DFT results

Q: What does PET-OMat-S (machine-learned potential) give for ordered In0.5Ga0.5N (space group P-4m2) (-1% strain applied along the [100] axis)?
A: The volume is 14 Å3/atom.